Formula & Space group & Method & Result \\
\hline
3R-tantalum(IV) sulfide & - & r2SCAN, for the best-conducting or the mean polarisation & threshold energy for interband transitions to give ε″ = 1 (most conductive or averaged polarisation) 1.95 eV; lowest plasmon energy for the most conductive or the average polarisation 1.16 eV \\
ScTh4O4S5 & I4/mmm & r2SCAN, for the best-conducting or the mean polarisation & threshold energy for interband transitions to give ε″ = 1 (most conductive or averaged polarisation) 2.88 eV; lowest plasmon energy for the most conductive or the average polarisation 1.03 eV \\
CaLu3CO3 & R3m & r2SCAN, for the best-conducting or the mean polarisation & threshold energy for interband transitions to give ε″ = 1 (most conductive or averaged polarisation) 0.41 eV \\
SrAg6Al4Ge2O12 & Cm & r2SCAN, for the best-conducting or the mean polarisation & threshold energy for interband transitions to give ε″ = 1 (most conductive or averaged polarisation) 3.25 eV; lowest plasmon energy for the most conductive or the average polarisation 2.13 eV \\
CaLaO2 & R-3m & r2SCAN, for the best-conducting or the mean polarisation & threshold energy for interband transitions to give ε″ = 1 (most conductive or averaged polarisation) 0.54 eV; lowest plasmon energy for the most conductive or the average polarisation 2.47 eV \\
In2Ga3O7 & R-3m & r2SCAN, for the best-conducting or the mean polarisation & threshold energy for interband transitions to give ε″ = 1 (most conductive or averaged polarisation) 5.31 eV; lowest plasmon energy for the most conductive or the average polarisation 1.90 eV \\
ZnGa5O8 & F-43m & r2SCAN, for the best-conducting or the mean polarisation & threshold energy for interband transitions to give ε″ = 1 (most conductive or averaged polarisation) 0.92 eV; lowest plasmon energy for the most conductive or the average polarisation 1.90 eV \\
Sr2Ag4Nb3O10 & Cmmm & r2SCAN+rVV10, for the best-conducting or the mean polarisation & threshold energy for interband transitions to give ε″ = 1 (most conductive or averaged polarisation) 3.38 eV; lowest plasmon energy for the most conductive or the average polarisation 1.76 eV \\